Calculations on Ni<sub>54</sub>Al<sub>36</sub>C<sub>10</sub> as a non-crystalline solid (melt-quenched) with GGA-PBEsol (remark: some light atoms bonded to each other; not fully relaxed; a learned potential made the glass) yield a d<sub>min</sub>(C–C) of 1.38 Å, a closest C···Al contact of 2.03 Å, a closest C···Ni contact of 1.81 Å, a d<sub>min</sub>(Al–Al) of 2.51 Å, a closest Al···Ni contact of 2.26 Å and a d<sub>min</sub>(Ni–Ni) of 2.26 Å.
With optB86b-vdW on r2SCAN geometries, we obtain for vanadium diffusion via vacancies in TiSi [Pnma, No. 62] (on Ti's site, paired with a vacancy of Ti, axes b < c < a) (remark: not checked against measurements) a solute–vacancy binding enthalpy at 0 K (positive when the pair is bound) of 0.17 eV.
Calculations on a Si vacancy near the interface of SiO2 on Si(001) (model 3) (2.1 Å into the Si from interface 1, at a site bonded to 4 Si) with r²SCAN (remark: one site in one model; one charge is only metastable; the defect moves or rebonds away from this site; includes a wider rearrangement of the stack; its rebonding leaves an atom further out short of a bond; the same calculation in HSE06 missed its lab check) yield a Fermi energy relative to the Si VBM at which charge states +2 and +1 are equally stable of -0.21 eV and a Fermi energy relative to the Si VBM at which charge states -1 and -2 are equally stable of 1.18 eV.
Calculations on the gas-phase ion-pair dissociation e⁻ + SeCl(NiPr<sub>2</sub>) → Se(NiPr<sub>2</sub>)⁺ + Cl⁻ + e⁻ with PBE0-D3(BJ)//ωB97X-D3(BJ) (remark: not checked against measurements) yield an E<sub>th</sub> (thermochemical, 0 K) of 6.37 eV.
Calculations on one Al adatom at the triangular-microfaceted B step of the Mg(0001) surface with GGA-PBEsol (remark: the same calculation in r2SCAN+rVV10 missed its lab check on barriers; the adatom is metastable, as it's lower once it enters or rearranges the surface) yield an upper-terrace diffusion barrier (hopping) of 0.021 eV, an E<sub>a</sub> for hopping along the step foot of 0.245 eV, an activation energy for hopping down over the step edge, starting at the upper edge of 0.401 eV, an ES barrier for descent by hopping, E<sub>saddle</sub>(step) − E<sub>saddle</sub>(terrace) of 0.380 eV, a downhill exchange barrier at the step, from the upper edge of 0.011 eV and an Ehrlich–Schwoebel barrier for exchange (step-descent saddle energy minus terrace saddle energy) of -0.010 eV.
With r2SCAN on r2SCAN+rVV10 geometries, we obtain for a C atom (bonded to O and 2 C; one of 2 alike) of intact adsorbed 2,2,6,6-tetramethyl-3,5-heptanedione (enol) on hydroxylated monoclinic HfO2(-111), with 2.3 terminal OH and 2.3 bridging OH per nm² (coverage 0.57 per nm²) (remark: at best metastable, as a reacted form is lower; less sure, as electrons probably drifted into a level that the hole pulls down) a QTAIM charge of C in the presence of the core hole, including the hole's charge of -0.47 e and a change in adsorbate Bader electron population from the ground state to the core-hole state (overestimates electron transfer) of 0.15.
Calculations on a Ga atom (bonded to 4 O; 3.53 Å from the defect) at an O vacancy with one H 3.4 Å away (charge +1; as H on metal; the missing O was bonded to 1 In and 3 Ga; the metals nearest to the vacant site are Ga at 1.8 Å, Ga at 2.0 Å, Ga at 2.2 Å, In at 2.7 Å and Ga at 3.3 Å) in amorphous In-Ga oxide (In:Ga = 1:2) with HSE06 on r2SCAN geometries (remark: such values missed their lab check; a learned potential made the glass) yield a ⁷¹Ga NMR quadrupolar coupling parameter C_Q of 27.5 MHz.
With RPBE//r2SCAN+rVV10, we obtain for the reaction O-Sn(iPr)(NMe2)2* + NH3 → O-Sn(iPr)(NH2)(NMe2)* + HNMe2 (co-reactant's ligand exchange; following O-H* + Sn(iPr)(NMe2)3 → O-Sn(iPr)(NMe2)2* + HNMe2; the grafted Sn is bonded to one O of the surface) on OH-terminated α-cristobalite SiO<sub>2</sub>(101) with 4.9 OH nm⁻² as single silanols (1.63 nm² cell) (remark: r2SCAN+rVV10 missed its lab check on barriers; a higher saddle may lie on the way; a lower path may exist; the saddle covers only part of the step) an E(TS) − E(adsorbed reactants) of 0.57 eV, a ΔE‡ relative to separated reactants of 0.25 eV, an activation barrier for the reverse reaction, starting from the adsorbed products of 0.50 eV and an overall E<sub>a</sub> (max. rise from any state to a later state, incl. desorption) of 0.57 eV.
Calculations on a nitrogen-on-oxygen substitution paired with a nitrogen-on-oxygen substitution in bixbyite Y<sub>2</sub>O<sub>3</sub> (charge +1, spin 1/2, about C2 symmetry, nucleus: N with 1 N at 1.38 Å and 3 Y at 2.27 to 2.48 Å, part of the defect and with the most spin, mean of 2 alike) with DD-PBE0 on HSE06 geometries yield a ¹⁴N isotropic hyperfine coupling constant of 13.2 MHz, a dipolar hyperfine coupling T of ¹⁴N (A∥ = A<sub>iso</sub> + 2T) of 21.9 MHz, a C<sub>Q</sub>(¹⁴N) of -4.32 MHz and a net spin within the atom's Voronoi cell of 0.446 electrons.
With HSE06 ΔSCF on r2SCAN+rVV10 geometries, we obtain for a Ru atom (in a molecule with no bond to the surface; bonded to 10 C) of intact adsorbed (benzene)(1,3-cyclohexadiene)ruthenium on hydroxyl-covered (0001) face of alpha-Al<sub>2</sub>O<sub>3</sub> bearing 15.3 bridged OH groups per square nanometre (coverage 0.73 per nm²) (remark: its lab check passed, but had no case like this; its calibration, in a metal, may not carry over; less sure for a transition metal in a compound) a Ru 3d5/2 BE (vs. E<sub>vac</sub> of the adsorbate-free surface, one-point calibration to experiment) of 284.33 eV.
Calculations on a Zn atom (bonded to 3 O; to 4 O without the defect; 1.89 Å from the defect) at an O vacancy holding one H (charge -1; as H on metal; the missing O was bonded to 1 In and 3 Zn; nearest metals In at 1.5 Å, Zn at 1.8 Å, Zn at 1.9 Å, Zn at 2.2 Å and In at 3.3 Å) in amorphous In-Zn oxide (In:Zn = 1:3) with r²SCAN (remark: such values missed their lab check; a learned potential made the glass; it may ionize in a larger cell; metals trap two of the electrons, and in HSE06 such forms are almost never as stable as charge +1) yield a QCC C_Q for Zn-67 of 17.0 MHz and an EFG asymmetry parameter η of 0.44.
Calculations on an extra Ga atom in amorphous Al3O3N (charge +3, Fermi level at mid-gap, mean over cells' lowest sites) with r²SCAN (remark: not checked against measurements; a learned potential made the glass) yield a solution energy with bulk gallium as the reference state of 2.27 eV and an insertion energy relative to an isolated Ga atom of -0.57 eV.
Calculations on the reactant complex of the gas-phase oxidative addition Ru(tmm)(CO)2 + H2S → RuH(tmm)(SH)(CO)2 (singlet; tmm: trimethylenemethane) with ωB97M-V//ωB97X-D3(BJ) (remark: not checked against measurements) yield a relative enthalpy at 298 K (vs. separated reactants) of -106.0 kJ mol⁻¹.
Calculations on C on Si's site with added H near the interface of pseudomorphic Si0.75Ge0.25 on Si(001) (3.4 Å into the Si from interface 1) with HSE (remark: one site in one model) yield a net spin moment, q = +1 of 0.00 μB.
Calculations on the reaction ZrH* + 3 F* → Zr vacancy + ZrHF3(g) at a top Zr atom (originally bonded to 6 F; already out on the surface, 6.4 Å from its lattice site) on fluorinated monoclinic ZrO2(-111), with 18.0 F per nm² (in a rebuilt form of the surface, 1.33 nm² cell) with ωB97M-V//r2SCAN+rVV10 (remark: not checked against measurements; includes a rearrangement of the surface; the surface has many rebuilt forms, and lower ones may exist; the surface is metastable, as it has a lower form) yield an energy change on desorption of the etch product of 2.61 eV.
With TASK, we obtain for Si_Hf near the o-Hf<sub>0.5</sub>Zr<sub>0.5</sub>O<sub>2</sub>(100)/a-SiO<sub>2</sub> interface (4.5 Å into the orthorhombic Hf0.5Zr0.5O2 from interface 1, at a site bonded to 7 O) (remark: one site in one model; a metastable level in HSE06; the same calculation in HSE06 missed its lab check) a trap energy above the o-Hf<sub>0.5</sub>Zr<sub>0.5</sub>O<sub>2</sub> valence band maximum, 0/-1 transition of 4.84 eV and a trap energy above the o-Hf<sub>0.5</sub>Zr<sub>0.5</sub>O<sub>2</sub> valence band maximum, -1/-2 transition of 4.69 eV.